Simulation summary

PBEsol on HSE06 geometries predicts that a vacancy–Zr defect pair (V(O)–Zr(Y)) in bixbyite yttrium oxide (charge 0, spin 1/2, on the Y site with 6 O at a mean 2.28 Å, about C1 symmetry, nucleus: Y with 5 O at 2.26 to 2.32 Å, 3.75 Å from the atom with the most spin) (remark: the isotropic part lacks core polarization) has a ⁸⁹Y isotropic hyperfine coupling constant of -56.4 MHz and a ⁸⁹Y dipolar hyperfine coupling constant T (A∥ = A_iso + 2T) of -2.92 MHz.